DFT results

crystal, system, method, remark, stretched Mo-Cl bond length in the TS geometry (bond breaking) [Å], magnitude of the TS imaginary frequency with the slab atoms held fixed [cm^-1], net charge on the adsorbate at the saddle point (Bader partitioning) [e], ZPE correction to the forward barrier [eV]
MoO2Cl2* → MoO2Cl* + Cl* on Mo(110) already carrying 23.2 × 10¹⁴ B adatoms/cm², lateral cell area: 1.12 nm², rev-vdW-DF2, -, 2.59, 101, -0.84, -0.01
surface reaction Mo(HCl)(NH2)Cl2(ads) → Mo(NH2)Cl2(ads) + HCl(ads) on Mo/N-terminated β-Mo2N(001), -, rev-vdW-DF2, "the barrier may be far too high, as the path may not begin at the reactant's lowest pose; further bonds break past the saddle", 3.44, 62, -0.84, -0.02